Calculated properties

When SrLaAlO4 (I4/mmm) is measured, the thermal conductivity is 6.1 W/(m K) (single crystal, Yb-doped laser crystal). We ran DFT (r2SCAN) on SrLaAlO4 (P21/c) (temperature: 300) and found that its phonon thermal conductivity along the c axis at room temperature from r2SCAN Boltzmann transport calculations is 2.29 W m⁻¹ K⁻¹.

We ran DFT (r2SCAN) on Hf₂(BO₄)(PO₄) (I4̄m2, no. 119) (temperature: 300) and found that its phonon thermal conductivity along the c axis at room temperature from r2SCAN Boltzmann transport calculations is 20.79 W m⁻¹ K⁻¹.

In experiments on BAs (cubic, F-43m), the thermal conductivity is 1300 W/(m K). When wurtzite BAs (P63mc) (temperature: 300) is calculated with DFT (r2SCAN), the phonon thermal conductivity along the c axis at room temperature from r2SCAN Boltzmann transport calculations is 883.56 W m⁻¹ K⁻¹ and the r2SCAN gain in phonon thermal conductivity at room temperature with all elements monoisotopic is 15.4 %.

When ZnBeS2 (P-4m2) (temperature: 300) is calculated with DFT (r2SCAN), the phonon thermal conductivity along the c axis at room temperature from r2SCAN Boltzmann transport calculations is 20.80 W m⁻¹ K⁻¹.